PBEsol predicts that CuAuAgIn [F4̄3m, No. 216] (on the lattice of PdAuAgIn) has a D(E) averaged from about 0.2 eV below to about 0.2 eV above EF of 0.269 states/eV per atom and an average electron speed at the Fermi level of 13.14 10⁵ m/s.

WC gives UCo2Ge2 [I4/mmm] (+2.4% biaxial strain in the (001) plane) (remark: doubtful: the cells may be in different spin or electronic states, so their differences needn't come from the stated change) a D(E) averaged from about 0.2 eV below to about 0.2 eV above EF of 2.307 states/eV per atom, a DOS spin polarization near EF of 38.34 % and a maximum spin magnetic moment on a single atom of 1.634 μ_B.